{"formula": "bare (010) surface of NiSi (space group Pnma, b < a and b < c)", "case": "N atom (bonded to 2 C and Sn, and to Ni of the surface; one of 2 alike) of intact adsorbed Sn(NMe2)4, 0.44 nm⁻² coverage", "xc": "PBEsol ΔSCF on r²SCAN+rVV10 geometries", "remark": "not checked against measurements; the thin slab distorts; the surface is metastable, as it has a lower form; at best metastable, as a reacted form is lower", "vacuum-referenced N 1s binding-energy shift (using the adsorbate-free surface work function) relative to N bonded to 2 C and Sn in gaseous Sn(NMe2)4 [eV]": -1.28}
{"formula": "hydroxylated monoclinic ZrO₂ (001) facet with 7.5 μ-OH groups per nm²", "case": "N atom (in C6H16HfN2; bonded to 2 C and Hf, and to Zr of the surface) of the adsorbed product of the step O-H* + O-Hf(NEtMe)3* → (O)2Hf(NEtMe)2* + HNEtMe (earlier: Hf(NEtMe)4 binds at O-H and loses NEtMe as HNEtMe), 0.93 nm⁻² coverage", "xc": "r²SCAN ΔSCF on r²SCAN+rVV10 geometries", "remark": "not checked against measurements; the product may have lower forms", "N 1s core-level shift relative to N bonded to 2 C and one Hf in gas-phase Hf(NEtMe)4 [eV]": -0.08, "initial-state contribution to the N 1s core-level shift relative to N bonded to 2 C and Hf in gas-phase Hf(NEtMe)4 [eV]": 0.84, "ΔBE_final-state(N 1s) relative to N bonded to 2 C and Hf in TEMAHf(g) [eV]": -0.92}
{"formula": "aluminum nitride", "case": "silicon incorporated on the aluminum sublattice adjacent to yttrium incorporated on the aluminum sublattice, charge +1, atom: N with 1 Si at 1.73 Å, 2 Al at 1.90 to 1.92 Å and 1 Y at 2.20 Å, 1.7 Å from the defect", "xc": "r²SCAN ΔSCF", "remark": "such values missed their lab check", "N 1s XPS chemical shift relative to the defect-free host [eV]": 0.64, "N 1s initial-state CLS vs. defect-free bulk [eV]": 0.68, "core-hole screening component of the nitrogen 1s XPS chemical shift vs. the defect-free crystal [eV]": -0.04}
{"formula": "adsorbate-free Mo(110)", "case": "N atom (bonded to 2 C and Si, and to Mo of the surface) of intact adsorbed SiH2(NMe2)2, 0.89 nm⁻² coverage", "xc": "r²SCAN ΔSCF on r²SCAN+rVV10 geometries", "remark": "not checked against measurements", "core-level N 1s binding-energy shift (relative to N bonded to 2 C and Si in gaseous SiH2(NMe2)2, after adding the adsorbate-free surface's work function) [eV]": -0.49, "initial-state part of the N 1s shift (relative to N bonded to 2 C and Si in gaseous SiH2(NMe2)2, after adding the adsorbate-free surface's work function) [eV]": 2.10, "final-state (screening) part of the N 1s shift (relative to N bonded to 2 C and Si in gaseous SiH2(NMe2)2, after adding the adsorbate-free surface's work function) [eV]": -2.59}
{"formula": "aminated monoclinic HfO2(001), with 3.8 bridging NH2 and 3.8 bridging OH per nm²", "case": "N atom (bonded to 2 C and Hf; one of 3 alike) of intact adsorbed Hf(NMe2)4, coverage 0.95 per nm²", "xc": "PBEsol ΔSCF on r²SCAN+rVV10 geometries", "remark": "not checked against measurements; the surface is metastable, as it has a lower form; at best metastable, as a reacted form is lower", "ΔE_B(N 1s) vs. N bonded to 2 C and 1 Hf in Hf(NMe2)4(g) [eV]": -1.06}
{"formula": "adsorbate-free Co(0001)", "case": "N atom (bonded to N, and to Co of the surface) of intact adsorbed N2, 1.19 nm⁻² coverage", "xc": "r²SCAN ΔSCF on r²SCAN+rVV10 geometries", "remark": "not checked against measurements", "N 1s XPS BE shift (ref. N bonded to N in N₂ gas, adsorbate-free surface WF added) [eV]": -4.75, "N 1s core-level shift in the initial-state approximation (referenced to N bonded to N in gas-phase N₂, with the pre-adsorption work function added) [eV]": 0.88, "final-state term of the N 1s CLS (ref. N bound to N in gas-phase N₂, adsorbate-free surface WF added) [eV]": -5.63}
{"formula": "adsorbate-free Pd(111)", "case": "N atom (bonded to 2 C and Si, and to Pd of the surface; one of 2 alike) of intact adsorbed SiMe2(NMe2)2, 0.95 nm⁻² coverage", "xc": "PBEsol ΔSCF on r²SCAN+rVV10 geometries", "remark": "not checked against measurements", "vacuum-referenced N 1s binding-energy shift (work function of the adsorbate-free surface added) vs. gas-phase SiMe2(NMe2)2 (N bonded to 2 C and Si) [eV]": 0.79}
{"formula": "adsorbate-free Al(111)", "case": "N atom (bonded to 2 C and Zr; one of 2 alike) of intact adsorbed Zr(NMe2)4, 0.91 nm⁻² coverage", "xc": "RPBE ΔSCF on r²SCAN+rVV10 geometries", "remark": "not checked against measurements; the hole is probably overscreened in this small cell; a charge-transfer final state, so the main line may lie higher", "N 1s XPS chemical shift vs. N bonded to 2 C and Zr in gas-phase Zr[N(CH3)2]4 (adsorbate-free surface work function added) [eV]": -0.38}
{"formula": "sinoite (disilicon dinitride oxide)", "case": "aluminum incorporated on the silicon sublattice adjacent to fluorine incorporated on the oxygen sublattice, charge 0, atom: N with 2 Si at 1.69 Å and 1 Al at 1.79 Å, 1.8 Å from the defect", "xc": "r²SCAN ΔSCF", "remark": "such values missed their lab check", "N 1s XPS chemical shift relative to the defect-free host [eV]": -0.73, "N 1s initial-state CLS vs. defect-free bulk [eV]": -0.74, "core-hole screening component of the nitrogen 1s XPS chemical shift vs. the defect-free crystal [eV]": 0.01}
{"formula": "adsorbate-free W(110)", "case": "N atom (bonded to 2 C and Zr) of intact adsorbed Zr(NMe2)4, 0.88 nm⁻² coverage", "xc": "r²SCAN ΔSCF on r²SCAN+rVV10 geometries", "remark": "not checked against measurements; at best metastable, as a reacted form is lower; the hole is probably overscreened in this small cell; a charge-transfer final state, so the main line may lie higher", "N 1s XPS chemical shift vs. N bonded to 2 C and Zr in gas-phase Zr[N(CH3)2]4 (adsorbate-free surface work function added) [eV]": 0.24, "final-state (screening) part of the N 1s shift (relative to N bonded to 2 C and Zr in gaseous Zr(NMe2)4, after adding the adsorbate-free surface's work function) [eV]": -1.58}
{"formula": "gallium(III) arsenide", "case": "nitrogen incorporated on the arsenic sublattice adjacent to tin incorporated on the gallium sublattice, charge -1, atom: N with 3 Ga at 1.93 to 1.94 Å, part of the defect", "xc": "PBEsol ΔSCF on r²SCAN geometries", "remark": "such values missed their lab check; one k-point can split like atoms by about 0.3 eV; less sure, as charge may have moved towards the hole", "N 1s binding energy minus that of nitrogen substituting for arsenic in charge state 0 [eV]": -1.51}
{"formula": "(111)-oriented CoSi₂ with a bare surface ending in the atomic planes Si, Co, Si", "case": "N atom (in C8H24N4Ta; bonded to 2 C and Ta, and to Si of the surface) of reacted Ta(NMe2)5 (split into C8H24N4Ta (on Co and Si) and C2H6N (on Si)), 0.91 nm⁻² coverage", "xc": "r²SCAN ΔSCF on r²SCAN+rVV10 geometries", "remark": "not checked against measurements; other products may be lower", "core-level N 1s binding-energy shift (relative to N bonded to 2 C and Ta in gaseous Ta(NMe2)5, a mean over 5 such atoms, after adding the adsorbate-free surface's work function) [eV]": 1.18, "initial-state part of the N 1s shift (relative to N bonded to 2 C and Ta in gaseous Ta(NMe2)5, a mean over 5 such atoms, after adding the adsorbate-free surface's work function) [eV]": 3.10, "final-state (screening) part of the N 1s shift (relative to N bonded to 2 C and Ta in gaseous Ta(NMe2)5, a mean over 5 such atoms, after adding the adsorbate-free surface's work function) [eV]": -1.92}